Compound & System & Functional & Remark & Result \\
\hline
α-cristobalite SiO$_2$(101) surface with 4.9 single silanol groups per nm² & surface O atom (bonded to H and Si, and to Mo of the adsorbate; 0.3 Å below the adsorbate-free surface's top heavy atom) beside the adsorbed product of the step O-MoOCl3* + H → O-MoOCl2* + HCl (earlier: MoOCl4 binds at O-H and loses Cl as HCl), adsorbate coverage of 0.61 per nm² & HSE06 ΔSCF on r2SCAN+rVV10 geometries & its lab check passed, but had no case like this; the product may have lower forms & O 1s binding energy (referenced to the vacuum level of the adsorbate-free surface, calibrated to one measured line) 539.39 eV; O 1s binding energy shift relative to the substrate peak 1.43 eV \\
α-Al$_2$O$_3$ (0001) (hydroxylated, bridging OH: 15.3 nm⁻²) & surface O atom (bonded to H and 2 Al, and to Zr of the adsorbate; donating an H bond to O; 0.1 Å above the adsorbate-free surface's top heavy atom; one of 2 alike) beside the adsorbed product of the step O-H* + Zr(NMe2)4 → O-Zr(NMe2)3* + HNMe2, adsorbate coverage of 0.73 per nm² & r2SCAN ΔSCF on r2SCAN+rVV10 geometries & its lab check passed, but had no case like this; the product may have lower forms & O 1s binding energy (referenced to the vacuum level of the adsorbate-free surface, calibrated to one measured line) 535.78 eV; O 1s binding energy shift relative to the substrate peak 1.54 eV; initial-state contribution to the O 1s core-level shift relative to the substrate peak 1.10 eV; O 1s XPS shift due to final-state effects, measured from the substrate's own peak 0.44 eV \\